DFT results

Within HISS, a H interstitial in wurtzite AlN (space group P6₃mc, hexagonal) (spin magnetic moments of 0 and 1 μB in charge states +1 and 0, respectively, metastable in charge state +1) (remark: one charge is never the lowest (negative U); such values missed their lab check) is found to have a Franck-Condon photoionization energy for electron release from charge 0 of 6.11 eV and a vertical transition energy for radiative hole capture, initial charge state 0 of 0.51 eV.
Within r2SCAN meta-GGA, Cu on Hf's site in HfZrO4 (space group Pc) (net spin 4 μB at charge +1 and 3 μB at charge 0) (remark: one charge is never the lowest (negative U); the same atoms are lower as another defect; the spin is unsure; one charge would lose its carrier to a band; the host also self-traps holes; such energies were too low in their lab check) is found to have a vertical photoionization energy for hole emission from charge state +1 of 0.48 eV.
A complex of O-site S and an O monovacancy in alpha-quartz SiO₂ (spin magnetic moments of 1 and 0 μB in charge states -1 and -2, respectively, metastable in charge state -1) was studied in r2SCAN meta-GGA (remark: the same atoms are lower as another defect; it has rearranged away from the named sites; such energies were too low in their lab check), where its Franck-Condon photoionization energy for electron release from charge -2 equals 3.35 eV and its vertical transition energy for radiative hole capture, initial charge state -2 equals 3.26 eV.
Within HSE06 hybrid DFT, interstitial Mn in zinc-blende SiGe (space group F-43m) (an ordered alloy, net spin 4 μB at charge +1 and 3 μB at charge 0) (remark: the spin is unsure; such energies were too low in their lab check) is found to have a Franck-Condon photoionization energy for electron release from charge 0 of 0.19 eV, a vertical transition energy for radiative hole capture, initial charge state 0 of 0.90 eV and a vertical photoionization energy for hole emission from charge state +1 of 1.07 eV.
Within HISS, a N interstitial in zincite (ZnO) (M_tot = 2 μ_B at q = +1, M_tot = 1 μ_B at q = 0) (remark: such values missed their lab check) is found to have a Franck-Condon photoionization energy for electron release from charge 0 of 2.26 eV and a vertical transition energy for radiative hole capture, initial charge state 0 of 1.20 eV.
Within HISS, Zr-site Os in monoclinic ZrO₂ (space group P2₁/c, monoclinic) (spin magnetic moments of 0 and 1 μB in charge states -2 and -3, respectively, metastable in charge state -2) (remark: a lower electronic state was found; one charge is never the lowest (negative U); such values missed their lab check) is found to have a Franck-Condon photoionization energy for electron release from charge -3 of 2.74 eV.
O-site Te in monoclinic HfO₂ (O site with Hf coordination number 4 and average bond distance 2.20 Å, supercell moment 0 μB for charge +6, 1 μB for charge +5) was studied in HISS (remark: it has rearranged away from the named sites; one charge is never the lowest (negative U); an unsure charge correction; the host also self-traps holes; such values missed their lab check), where its vertical photoionization energy for hole emission from charge state +6 equals 4.21 eV.
Within HSE06 hybrid DFT, interstitial C in 4H-SiC (space group P63mc) (net spin 1 μB at charge -1 and 0 μB at charge -2) (remark: such energies were too low in their lab check) is found to have a Franck-Condon photoionization energy for electron release from charge -2 of 0.85 eV and a vertical transition energy for radiative hole capture, initial charge state -2 of 2.29 eV.